Simulation summary

[DFT (PBE)] CoPtNi2 in C2/m: electronic density of states near the Fermi level (within about 0.2 eV) = 1.268 states/eV per atom, avg. Fermi velocity vF = 2.565 10⁵ m/s, DOS spin polarization near EF = -72.36 %, maximum spin magnetic moment on a single atom = 1.788 μB